First-principles data

We ran DFT (PBE) on orthorhombic ordered Ge0.25Si0.75O2 (No. 65) (+0.8% isotropic strain within the (001) plane) and found that its electron effective mass m* is 0.40 m₀.

We ran DFT (PBEsol) on ZrSnO4 (C2) (on the lattice of GeSnO4) and found that its electron effective mass m* is 0.70 m₀.

We ran vdW-DF on tetragonal Sr2HfSnO6 (No. 87) (uniaxially strained by -1% along [110]) (remark: doubtful: the cells may be in different spin or electronic states, so their differences needn't come from the stated change) and found that its electron effective mass m* is 0.49 m₀.

When Ga5Al2PAs6 (R3m) is calculated with DFT (PBEsol), the electron effective mass m* is 0.05 m₀.

We ran DFT (PBEsol) on monoclinic hafnia (No. 14) and found that its electron effective mass m* is 1.26 m₀.

We ran DFT (PBE) on beta-silicon nitride (No. 176) (+2.25% shear deformation between [11-20] and [1-100]) and found that its electron effective mass m* is 0.51 m₀. When Si3N4 (amorphous) is measured, the electron mass is 0.5 m_e (film, approximate value).

We ran r2SCAN+rVV10 on trigonal Hf2Zr2SnS10 (No. 164) (-0.75% isotropic strain within the (0001) plane) and found that its electron effective mass m* is 0.61 m₀.

When cubic K2NbBiO6 (No. 225) is calculated with DFT (PBE), the electron effective mass m* is 0.25 m₀.

We ran rev-vdW-DF2 on Mo4SSe7 (Pm) (+1.2% uniaxial strain along [100]) (remark: doubtful) and found that its electron effective mass m* is 0.67 m₀.

When ZrSi5N8 (Pm) is calculated with DFT (PBE), the electron effective mass m* is 1.09 m₀.

We ran DFT (PBE) on BaTiO2S (P4/mmm) (on the lattice of PbTiO2S) and found that its electron effective mass m* is 0.43 m₀.

We ran PW91 on tetragonal LiMgP (No. 129) and found that its electron effective mass m* is 0.44 m₀.